[revTPSS] Mn2CoSn (F-43m), +1.2% uniaxial strain along [111]: DOS near EF (about ±0.2 eV) = 1.025 states/eV per atom, mean carrier speed at the Fermi energy = 2.516 10⁵ m/s, spin polarisation in the vicinity of the Fermi level = -56.61 %, largest on-site spin moment = 3.432 μ_B
[DFT-r2SCAN] L21 ZrPd2Al, +3% biaxial strain parallel to (001): DOS near EF (about ±0.2 eV) = 0.653 states/eV per atom, mean carrier speed at the Fermi energy = 3.919 10⁵ m/s, energy difference ΔE with respect to the unstrained lattice = 10.70 meV/atom, mean in-plane stress σ∥ (positive = tensile) = 3.639 GPa
[r2SCAN-L] Pd2B (C2/m): DOS near EF (about ±0.2 eV) = 0.358 states/eV per atom
[DFT (LDA)] tetragonal CaCu2GaGe (#107): DOS near EF (about ±0.2 eV) = 0.394 states/eV per atom